Calculated properties

Task: estimate the transition-state theory on rev-vdW-DF2//r2SCAN+rVV10 result for the reaction O-H* + SiH3(NMe2) → O-SiH3* + HNMe2 (first ligand exchange) on α-cristobalite SiO2(101) with 4.9 single silanols per nm² (1.63 nm² cell) (remark: r2SCAN+rVV10 missed its lab check on barriers).
Answer: log10 of the gas-surface reaction rate per available site (s⁻¹) at a reactant partial pressure of 1 Torr and 100 °C 4.3, log10 of the gas-surface reaction rate per available site (s⁻¹) at a reactant partial pressure of 1 Torr and 200 °C 3.3, log10 of the gas-surface reaction rate per available site (s⁻¹) at a reactant partial pressure of 1 Torr and 300 °C 2.8, log10 of the gas-surface reaction rate per available site (s⁻¹) at a reactant partial pressure of 1 Torr and 400 °C 2.4, log10 of the first-order rate constant in s⁻¹ for barrier crossing from the adsorbed state at 100 °C 6.7 and log10 of the first-order rate constant in s⁻¹ for barrier crossing from the adsorbed state at 200 °C 7.7

Q: What does transition-state theory on rev-vdW-DF2//r2SCAN+rVV10 give for the reaction O-H* + MoO2Cl2 → O-MoO2Cl* + HCl (first ligand exchange) on Si(100)-(2×1) with OH-Si-Si-H dimers, all oriented the same way along the row (surface supercell of 1.18 nm²) (remark: r2SCAN+rVV10 missed its lab check on barriers)?
A: The log10 of the rate in s⁻¹ per unoccupied site for gas-phase reactant at 1 Torr crossing the barrier at 100 °C is 2.6, the log10 of the rate in s⁻¹ per unoccupied site for gas-phase reactant at 1 Torr crossing the barrier at 200 °C is 2.0, the log10 of the rate in s⁻¹ per unoccupied site for gas-phase reactant at 1 Torr crossing the barrier at 300 °C is 1.7, the log10 of the rate in s⁻¹ per unoccupied site for gas-phase reactant at 1 Torr crossing the barrier at 400 °C is 1.5, the log₁₀ of the first-order rate constant for reaction from the adsorbed state, in s⁻¹, at 100 °C is 5.2 and the log₁₀ of the first-order rate constant for reaction from the adsorbed state, in s⁻¹, at 200 °C is 6.8.